Calculated properties

compound & symmetry & theory & theoretical band gap [eV] \\
\hline
Mg2H(BH4)3 & C2 & hybrid DFT (HSE06) & 6.99 \\